| Crystal | Space group | Case | Method | Energy of formation [eV] |
|---|---|---|---|---|
| spinel CoCr2O4 | Fd-3m | neutral O vacancy, 28-atom cell, from the pure elements | PBEsol | 5.02 |